A neutral Si vacancy (site 8 of 9) in Ge5Si9C2 [Pm] (32-atom cell, from the pure elements) was studied in MACE-MPA-0 (machine-learned potential), where its defect formation enthalpy ΔH_f equals 1.33 eV.
Within r²SCAN+D3(BJ)-ATM, a neutral Ga vacancy (V_Ga) (site 3 of 5) in orthorhombic ordered Ga0.875Al0.125Sb [Pmm2, No. 25] (32-atom simulation cell, with respect to the elemental phases) is found to have a defect formation enthalpy ΔH_f of 2.41 eV.
Within DFT (LDA), a neutral W interstitial (W_i) in rhombohedral WTa3C3 [R3m, No. 160] (28-atom simulation cell, with respect to the elemental phases) (remark: doubtful: it includes the strain energy of another functional's geometry) is found to have a defect formation enthalpy ΔH_f of 7.93 eV.
Within PET-OMat-S+D3(BJ) (machine-learned potential), a neutral N vacancy (V_N) (next to 1 Al, 2 Sc and 3 Y) in monoclinic AlSc4Y3N8 [P2, No. 3] (32-atom simulation cell, with respect to the elemental phases) is found to have a defect formation enthalpy ΔH_f of 3.61 eV.